| formula | symmetry | system | method | remark | result | observed |
|---|---|---|---|---|---|---|
| rhombohedral La₂O₆SrTi | R-3 | - | DFT-PBEsol | - | ε(0) 40.7 | - |
| orthorhombic Ag₂RuW | Amm2 | - | PET-OMat-S (machine-learned potential) | without LO-TO splitting | highest optical phonon frequency at Γ 215 1/cm | - |
| tetragonal CdMgPbSe₄Zn | I-4 | - | DFT (r2SCAN) | - | ε(0) 10.4 | - |
| ilmenite-type zinc metasilicate | R-3 | -2.25% uniaxial strain along [1-100] | r²SCANh | - | calculated minimum direct band gap 5.892 eV | - |
| Ti2PdSi2 | Immm | - | MS1 | - | calculated Eg 0.00 eV | - |
| tetragonal InMgNi | I4mm | on the lattice of MgPtIn | DFT-PBEsol | - | density of electronic states g(E) within roughly 0.2 eV on either side of the Fermi level 0.445 states/eV per atom; Fermi-surface average of vF 6.318 10⁵ m/s; Drude plasma energy ħω_p averaged over directions 5.413 eV; Drude ħω_p (ab-plane component) 5.527 eV; intraband plasma frequency ωp (E ∥ c) 5.176 eV; ρ0λ averaged over transport directions 11.58 10⁻¹⁶ Ω m² | - |
| trigonal Au₂Ca₂PSb | P3m1 | - | hybrid DFT (HSE06) | - | volume 23.4 A^3/atom | - |
| C15 Co₂Zr | - | - | DFT (r2SCAN) | - | unit-cell parameter a 6.839 Å; D_calc 8.685 g/cm^3; average nearest-neighbor distance ⟨dNN⟩ 2.557 Å | a = 6.901 Å (MgCu2 (C15) type), density 8.46 g/cm³ |
| perovskite caesium calcium chloride | - | - | DFT (r2SCAN) | - | heat of formation -2.61 eV per atom | - |
| orthorhombic Mo₂Ni₉Ti | Fmmm | - | PET-OMat-S (machine-learned potential) | - | heat of formation -0.20 eV per atom | - |
| orthorhombic AlAu₄ | Cmmm | - | hybrid DFT (HSE06) | - | heat of formation -0.18 eV per atom | - |
| tetragonal Na₂PSe₄Tl | I-42m | at 2 GPa | PET-OMat-S (machine-learned potential) | - | volume 27.1 A^3/atom | - |